Relaxed structures from a DFT study of interstitial Li at the P core of the 30° Shockley partial in GaP (F-43m)

They can include metastable forms and reference structures, such as a clean host or a free molecule. Learned potentials proposed many of the starting structures, and made any amorphous part.

The defect in the dipole's cell (Ga288LiP288, charge +1), relaxed in r2SCAN:
577
Lattice="20.6184 -18.908 0.9328 19.5518 18.908 -0.8187 0 0 15.4207" pbc="T T T"
P 12.023 9.062 -0.347
Ga 27.621 9.823 -0.274
P 16.538 5.898 -0.176
Ga 25.442 6.668 -0.196
P 18.741 9.033 -0.156
P 25.411 9.027 -0.2
Ga 14.27 9.834 -0.225
Ga 20.969 9.812 -0.15
P 14.289 12.196 -0.199
P 21.073 2.741 -0.068
Ga 16.613 3.543 -0.114
Ga 23.29 3.528 -0.092
P 23.224 5.886 -0.145
Ga 18.772 6.675 -0.144
P 20.967 12.173 -0.116
Ga 16.531 12.973 -0.126
Ga 23.187 12.951 -0.143
P 23.206 15.314 -0.07
Ga 14.64 0.395 0.05
Ga 21.183 0.383 0.044
P 16.592 15.333 -0.042
Ga 18.831 16.132 -0.016
P 12.48 -0.443 0.133
Ga 25.828 -2.746 0.228
Ga 12.499 -2.814 0.28
P 30.426 -3.448 0.387
Ga 10.315 -6.066 0.454
Ga 30.409 -5.832 0.479
P 10.345 -3.744 0.46
P 8.068 -6.74 0.573
Ga 5.856 -2.807 0.686
Ga 32.694 -2.7 0.826
P 5.896 -0.421 0.82
Ga 3.744 0.42 0.93
P 39.642 -0.407 1.061
Ga 37.437 0.396 1.119
P 32.869 -0.355 1.228
Li 8.776 1.779 1.217
P 4.048 2.77 1.153
Ga 6.296 3.561 1.219
P 6.384 5.913 1.32
Ga 33.164 3.602 1.442
P 33.2 5.952 1.478
Ga 8.634 6.676 1.504
P 9.22 -0.633 1.622
P 11.011 2.721 1.617
P 30.954 2.885 1.609
Ga 28.76 6.725 1.611
P 28.744 9.073 1.633
Ga 10.897 9.867 1.558
Ga 13.27 3.549 1.728
P 13.166 5.902 1.656
P 26.561 5.899 1.723
Ga 15.412 6.684 1.738
P 15.388 9.043 1.716
Ga 24.301 9.804 1.737
P 17.728 2.746 1.838
P 24.407 2.745 1.839
Ga 19.955 3.53 1.848
Ga 26.617 3.536 1.776
P 19.887 5.887 1.792
Ga 22.112 6.668 1.783
P 22.08 9.027 1.773
Ga 17.626 9.821 1.769
P 17.637 12.182 1.804
P 24.291 12.164 1.768
Ga 19.867 12.966 1.822
P 28.888 -0.392 1.882
Ga 24.537 0.387 1.936
P 19.915 15.329 1.904
Ga 22.139 16.124 1.887
P 15.654 -0.401 2.032
P 22.324 -0.405 1.972
Ga 11.336 0.357 1.997
Ga 17.868 0.391 1.99
P 18.01 -16.143 2.122
Ga 20.23 -15.343 2.09
P 20.234 -3.544 2.106
Ga 15.782 -2.761 2.133
Ga 22.459 -2.761 2.108
P 20.294 -12.983 2.165
Ga 15.862 -12.183 2.222
Ga 22.522 -12.193 2.175
P 15.867 -9.826 2.246
P 22.548 -9.833 2.202
Ga 18.087 -9.044 2.203
Ga 24.782 -9.05 2.245
P 18.067 -6.686 2.187
P 24.778 -6.689 2.218
Ga 20.29 -5.903 2.171
P 13.575 -3.563 2.224
P 26.974 -3.535 2.197
Ga 29.206 -2.709 2.238
Ga 30.941 0.627 2.24
Ga 13.614 -5.926 2.265
Ga 27.013 -5.895 2.288
Ga 9.187 -2.941 2.328
P 29.28 -9.857 2.391
Ga 11.419 -9.08 2.372
P 11.405 -6.726 2.401
P 31.534 -6.664 2.442
Ga 6.953 -5.974 2.515
P 6.963 -3.615 2.568
Ga 33.787 -5.908 2.652
P 33.839 -3.548 2.735
Ga 7.113 0.319 2.701
Ga 36.103 -2.777 2.827
P 2.728 -0.412 2.865
Ga 0.527 0.403 2.92
P 36.338 -0.418 3.029
Ga 34.144 0.363 3.126
P 7.476 2.689 3.147
P 34.249 2.753 3.327
Ga 32.097 6.719 3.425
Ga 9.801 3.462 3.503
Ga 29.887 3.694 3.548
P 9.772 5.842 3.457
P 29.859 6.018 3.54
P 12.016 9.045 3.511
Ga 12.019 6.67 3.563
Ga 14.261 9.83 3.633
Ga 27.633 9.827 3.578
P 14.358 2.741 3.705
P 27.728 2.755 3.697
Ga 16.601 3.532 3.748
P 16.532 5.89 3.681
P 23.231 5.889 3.708
Ga 18.767 6.672 3.712
Ga 25.449 6.677 3.656
P 18.741 9.031 3.699
P 25.417 9.036 3.654
Ga 20.971 9.813 3.705
P 14.278 12.196 3.66
P 20.976 12.176 3.738
Ga 16.521 12.971 3.734
Ga 23.199 12.957 3.713
Ga 27.803 0.373 3.826
P 21.077 2.743 3.785
Ga 23.293 3.529 3.76
P 16.574 15.332 3.824
P 23.244 15.324 3.785
Ga 18.811 16.129 3.845
P 19.005 -0.403 3.909
P 25.606 -0.406 3.903
Ga 14.486 0.389 3.931
Ga 21.213 0.386 3.89
P 21.33 -16.138 4.012
Ga 23.563 -15.335 4.024
Ga 19.117 -2.76 4.025
P 12.238 -0.419 4.048
Ga 16.902 -15.348 4.066
P 16.961 -12.984 4.134
P 23.638 -12.978 4.106
Ga 19.18 -12.194 4.101
P 19.198 -9.832 4.128
Ga 21.424 -9.047 4.126
P 21.41 -6.688 4.108
Ga 16.954 -5.908 4.117
Ga 23.642 -5.907 4.131
P 16.902 -3.549 4.057
P 23.588 -3.55 4.059
Ga 12.446 -2.778 4.139
Ga 25.818 -2.755 4.091
Ga 25.875 -12.192 4.171
P 25.915 -9.829 4.186
Ga 14.759 -9.053 4.186
P 14.739 -6.697 4.177
P 28.172 -6.664 4.241
P 30.441 -3.444 4.238
P 12.546 -9.845 4.269
Ga 28.158 -9.038 4.292
Ga 10.263 -5.915 4.321
Ga 30.414 -5.83 4.332
P 10.228 -3.518 4.341
P 8.061 -6.724 4.429
Ga 5.921 -2.824 4.552
Ga 32.731 -2.732 4.669
P 6.15 -0.453 4.69
Ga 31.009 0.624 4.724
Ga 3.909 0.395 4.764
P 39.577 -0.409 4.935
Ga 37.376 0.399 5.003
P 4.082 2.757 5.002
P 33.061 -0.413 5.074
Ga 6.324 3.546 5.096
P 6.394 5.905 5.161
Ga 33.186 3.608 5.277
P 33.208 5.956 5.334
P 30.989 2.869 5.426
Ga 8.644 6.671 5.351
Ga 10.896 9.867 5.412
P 10.95 2.671 5.51
P 13.153 5.879 5.517
Ga 28.755 6.733 5.491
P 28.742 9.078 5.496
Ga 13.203 3.514 5.598
Ga 26.608 3.541 5.612
P 19.888 5.887 5.645
P 26.556 5.903 5.578
Ga 15.399 6.672 5.593
Ga 22.113 6.666 5.636
P 15.384 9.034 5.57
P 22.079 9.025 5.628
Ga 17.623 9.816 5.623
Ga 24.3 9.801 5.593
P 24.288 12.158 5.629
P 29.065 -0.342 5.728
P 17.733 2.746 5.691
P 24.4 2.745 5.695
Ga 19.958 3.529 5.701
P 17.638 12.177 5.655
Ga 19.868 12.965 5.674
P 19.92 15.328 5.749
Ga 22.143 16.129 5.73
P 15.675 -0.406 5.83
P 22.302 -0.407 5.842
Ga 17.881 0.391 5.811
Ga 24.505 0.386 5.816
Ga 20.219 -15.34 5.949
P 17.996 -16.141 5.981
P 20.29 -12.98 6.021
Ga 22.517 -12.187 6.033
P 18.065 -6.685 6.048
Ga 20.289 -5.904 6.03
P 13.578 -3.568 6.047
P 20.231 -3.546 5.968
P 26.995 -3.518 6.049
Ga 15.783 -2.765 5.973
Ga 22.454 -2.763 5.967
Ga 15.868 -12.18 6.077
P 15.869 -9.824 6.106
P 22.549 -9.827 6.057
Ga 18.088 -9.043 6.062
Ga 24.784 -9.042 6.102
P 24.785 -6.68 6.074
Ga 13.618 -5.929 6.105
Ga 27.023 -5.882 6.142
Ga 29.234 -2.677 6.086
Ga 11.174 0.36 6.05
P 29.281 -9.861 6.242
Ga 11.419 -9.084 6.196
P 11.409 -6.734 6.196
P 31.531 -6.664 6.298
Ga 6.95 -5.985 6.384
Ga 9.154 -2.894 6.385
Ga 33.782 -5.907 6.517
P 6.95 -3.636 6.466
P 33.826 -3.544 6.614
Ga 36.086 -2.765 6.694
P 2.753 -0.406 6.663
Ga 0.55 0.404 6.73
Ga 7.084 0.41 6.711
P 36.268 -0.402 6.926
Ga 34.057 0.421 7.048
P 7.464 2.738 7.017
P 9.155 -0.599 7.067
P 34.236 2.785 7.193
Ga 9.759 3.475 7.346
P 9.768 5.853 7.314
Ga 32.089 6.724 7.28
Ga 29.894 3.59 7.383
P 29.874 5.949 7.386
Ga 12.014 6.674 7.415
P 12.017 9.049 7.365
Ga 27.622 9.822 7.437
P 27.71 2.772 7.542
P 16.537 5.897 7.534
Ga 25.442 6.668 7.514
P 25.412 9.026 7.511
Ga 14.263 9.827 7.487
P 14.286 12.191 7.512
Ga 27.88 0.419 7.619
P 14.378 2.743 7.552
P 21.073 2.74 7.642
Ga 16.605 3.542 7.598
Ga 23.29 3.527 7.618
P 23.224 5.886 7.565
Ga 18.77 6.675 7.566
P 18.741 9.033 7.554
Ga 20.969 9.812 7.56
P 20.968 12.173 7.595
Ga 16.528 12.971 7.585
Ga 23.188 12.953 7.568
P 23.209 15.315 7.642
P 25.666 -0.393 7.729
P 16.59 15.331 7.669
Ga 18.829 16.132 7.696
P 18.967 -0.401 7.772
Ga 14.631 0.397 7.761
Ga 21.183 0.383 7.754
P 21.337 -16.139 7.858
Ga 16.902 -15.344 7.929
Ga 23.571 -15.339 7.87
P 16.886 -3.544 7.914
P 23.597 -3.543 7.911
Ga 19.104 -2.758 7.882
Ga 25.828 -2.746 7.938
P 12.474 -0.443 7.852
P 16.961 -12.981 7.992
P 23.641 -12.981 7.952
Ga 19.181 -12.193 7.959
Ga 25.882 -12.204 8.02
P 19.201 -9.832 7.984
P 25.916 -9.837 8.038
Ga 14.748 -9.05 8.042
Ga 21.427 -9.046 7.983
P 14.724 -6.691 8.035
P 21.416 -6.686 7.963
Ga 16.943 -5.904 7.974
Ga 23.647 -5.902 7.985
Ga 12.494 -2.811 7.99
P 12.527 -9.827 8.125
Ga 28.158 -9.044 8.144
P 28.168 -6.668 8.096
P 30.426 -3.448 8.097
Ga 10.316 -6.065 8.165
Ga 30.408 -5.833 8.189
P 10.347 -3.747 8.172
P 8.071 -6.744 8.286
Ga 5.859 -2.797 8.404
Ga 32.694 -2.701 8.536
P 5.902 -0.417 8.546
Ga 3.754 0.425 8.645
P 39.639 -0.408 8.775
Ga 37.435 0.396 8.831
P 32.869 -0.355 8.938
P 4.056 2.773 8.867
Ga 6.32 3.549 8.93
P 6.384 5.908 9.028
Ga 33.164 3.602 9.152
P 33.2 5.952 9.188
Ga 8.637 6.672 9.204
P 9.217 -0.604 9.331
P 10.99 2.699 9.325
P 30.954 2.886 9.319
Ga 28.76 6.725 9.322
P 28.744 9.072 9.344
Ga 10.895 9.866 9.266
Ga 13.22 3.537 9.437
P 13.166 5.896 9.365
P 26.561 5.899 9.434
Ga 15.407 6.681 9.447
P 15.388 9.042 9.426
Ga 24.302 9.806 9.447
P 17.729 2.746 9.547
P 24.407 2.745 9.549
Ga 26.617 3.536 9.486
P 19.887 5.888 9.501
Ga 22.112 6.668 9.493
P 22.081 9.028 9.484
Ga 17.625 9.821 9.479
P 17.637 12.182 9.514
P 24.295 12.166 9.477
Ga 19.867 12.967 9.533
P 28.888 -0.391 9.592
Ga 24.537 0.387 9.646
Ga 19.954 3.53 9.558
P 19.916 15.329 9.614
Ga 22.14 16.127 9.596
P 15.652 -0.4 9.741
P 22.324 -0.405 9.682
Ga 11.307 0.375 9.703
Ga 17.866 0.392 9.7
P 18.01 -16.143 9.832
Ga 20.23 -15.343 9.801
P 20.234 -3.544 9.817
Ga 15.78 -2.76 9.843
Ga 22.458 -2.761 9.819
P 20.294 -12.983 9.875
Ga 15.862 -12.183 9.933
Ga 22.522 -12.194 9.885
P 22.548 -9.834 9.912
Ga 18.087 -9.044 9.914
P 18.067 -6.686 9.898
P 24.778 -6.689 9.929
Ga 20.29 -5.903 9.882
P 13.574 -3.562 9.934
P 26.973 -3.534 9.907
Ga 29.205 -2.708 9.948
P 15.867 -9.826 9.957
Ga 24.782 -9.05 9.954
Ga 13.613 -5.924 9.975
Ga 27.013 -5.893 9.996
Ga 9.189 -2.895 10.021
Ga 30.941 0.627 9.951
P 29.28 -9.859 10.099
Ga 11.419 -9.08 10.083
P 11.406 -6.727 10.111
P 31.534 -6.664 10.151
Ga 6.956 -5.967 10.225
P 6.975 -3.612 10.276
Ga 7.218 0.388 10.342
Ga 33.787 -5.909 10.362
P 33.838 -3.548 10.445
Ga 36.103 -2.777 10.538
P 2.728 -0.41 10.575
Ga 0.529 0.403 10.631
P 36.337 -0.418 10.74
Ga 34.143 0.363 10.836
P 7.504 2.709 10.839
P 34.248 2.753 11.037
Ga 32.097 6.719 11.136
Ga 9.78 3.46 11.165
P 9.778 5.845 11.161
P 12.018 9.049 11.22
Ga 29.887 3.694 11.259
P 29.859 6.018 11.25
Ga 12.019 6.674 11.265
Ga 14.262 9.832 11.342
Ga 27.633 9.828 11.288
P 14.361 2.743 11.403
P 27.728 2.756 11.407
P 16.533 5.891 11.389
P 23.231 5.889 11.418
Ga 18.768 6.673 11.422
Ga 25.449 6.678 11.366
P 18.743 9.033 11.408
P 25.418 9.037 11.364
Ga 20.972 9.816 11.415
P 14.279 12.198 11.37
P 20.98 12.179 11.448
Ga 16.522 12.972 11.444
Ga 23.204 12.964 11.421
Ga 27.803 0.373 11.536
P 21.078 2.743 11.494
Ga 16.6 3.532 11.454
Ga 23.293 3.529 11.471
P 16.574 15.332 11.534
P 23.254 15.332 11.492
P 19.005 -0.403 11.618
P 25.606 -0.406 11.613
Ga 14.483 0.393 11.639
Ga 21.213 0.386 11.6
Ga 18.811 16.13 11.554
P 21.331 -16.138 11.723
Ga 23.564 -15.336 11.731
Ga 19.116 -2.76 11.735
P 12.235 -0.416 11.746
Ga 16.902 -15.348 11.776
P 16.961 -12.983 11.844
P 23.639 -12.978 11.816
Ga 19.181 -12.194 11.811
P 19.198 -9.832 11.839
Ga 21.424 -9.047 11.836
P 21.41 -6.688 11.818
Ga 16.954 -5.908 11.827
Ga 23.642 -5.907 11.841
P 16.902 -3.549 11.767
P 23.588 -3.55 11.769
Ga 12.444 -2.774 11.849
Ga 25.818 -2.755 11.802
Ga 25.877 -12.194 11.876
P 25.915 -9.83 11.896
Ga 14.759 -9.053 11.896
P 14.739 -6.697 11.887
P 28.171 -6.66 11.949
P 30.441 -3.442 11.948
P 12.546 -9.845 11.98
Ga 28.156 -9.034 11.995
Ga 10.262 -5.91 12.027
Ga 30.414 -5.828 12.041
P 10.225 -3.514 12.036
P 8.062 -6.723 12.138
Ga 5.931 -2.798 12.248
P 6.181 -0.424 12.34
Ga 32.731 -2.731 12.379
Ga 31.009 0.624 12.434
Ga 3.931 0.395 12.462
P 39.577 -0.409 12.644
Ga 37.376 0.399 12.713
P 4.084 2.758 12.713
Ga 6.327 3.544 12.734
P 33.06 -0.412 12.784
P 6.395 5.903 12.872
Ga 33.185 3.608 12.988
P 33.208 5.956 13.044
Ga 8.638 6.69 13.034
P 30.989 2.869 13.137
Ga 10.898 9.872 13.118
P 10.965 2.673 13.18
P 13.158 5.883 13.221
Ga 28.755 6.733 13.201
P 28.742 9.079 13.206
Ga 13.216 3.518 13.294
Ga 26.608 3.541 13.322
P 26.556 5.903 13.289
Ga 15.404 6.674 13.3
Ga 22.114 6.667 13.346
P 15.386 9.036 13.279
P 22.079 9.026 13.338
Ga 17.625 9.817 13.332
Ga 24.3 9.802 13.303
P 24.288 12.16 13.338
P 29.065 -0.342 13.438
P 17.734 2.747 13.398
P 24.4 2.745 13.405
Ga 19.959 3.53 13.411
P 19.889 5.888 13.355
P 17.64 12.179 13.365
Ga 19.87 12.966 13.382
Ga 22.146 16.131 13.435
P 15.676 -0.406 13.537
Ga 17.883 0.391 13.52
Ga 24.505 0.386 13.527
P 19.922 15.329 13.458
P 22.302 -0.407 13.553
P 17.996 -16.141 13.691
Ga 20.219 -15.34 13.658
P 20.29 -12.98 13.732
Ga 22.517 -12.186 13.741
Ga 20.289 -5.904 13.74
P 20.231 -3.546 13.678
Ga 15.783 -2.765 13.682
Ga 22.454 -2.763 13.678
Ga 11.186 0.364 13.748
Ga 15.868 -12.18 13.787
P 15.869 -9.824 13.816
P 22.549 -9.827 13.767
Ga 18.088 -9.043 13.772
Ga 24.785 -9.043 13.811
P 18.066 -6.685 13.758
P 24.785 -6.681 13.784
Ga 13.618 -5.928 13.815
P 13.577 -3.567 13.755
P 26.996 -3.517 13.76
Ga 29.234 -2.677 13.797
P 29.28 -9.848 13.947
Ga 11.419 -9.082 13.907
P 11.408 -6.731 13.904
Ga 27.024 -5.882 13.851
P 31.532 -6.66 14.008
Ga 6.95 -5.981 14.09
Ga 9.158 -2.907 14.081
Ga 33.783 -5.904 14.226
P 6.949 -3.629 14.167
P 33.827 -3.543 14.324
Ga 36.087 -2.765 14.404
P 2.761 -0.404 14.362
Ga 0.554 0.404 14.436
Ga 7.075 0.396 14.382
P 36.269 -0.402 14.637
P 7.472 2.759 14.714
P 9.159 -0.601 14.774
Ga 34.057 0.421 14.759
P 34.236 2.785 14.904
Ga 9.812 3.578 14.962
P 9.775 5.915 15.013
Ga 32.089 6.724 14.99
Ga 29.894 3.59 15.093
P 29.874 5.949 15.096
Ga 12.035 6.694 15.119
Ga 27.88 0.419 15.329
P 14.384 2.74 15.254
P 27.71 2.772 15.252
P 25.666 -0.394 15.44
P 18.967 -0.401 15.482
P 21.337 -16.139 15.567
Ga 16.902 -15.344 15.639
Ga 23.569 -15.337 15.573
P 16.886 -3.544 15.624
P 23.597 -3.543 15.622
Ga 19.104 -2.758 15.592
P 16.961 -12.981 15.702
P 23.641 -12.98 15.662
Ga 19.181 -12.193 15.669
Ga 25.881 -12.203 15.726
P 19.201 -9.832 15.694
P 25.916 -9.837 15.749
Ga 21.427 -9.045 15.693
P 14.724 -6.691 15.745
P 21.416 -6.686 15.673
Ga 16.943 -5.905 15.684
Ga 23.647 -5.902 15.696
P 12.527 -9.826 15.835
Ga 14.748 -9.051 15.752
P 28.168 -6.667 15.807
Ga 28.157 -9.043 15.854
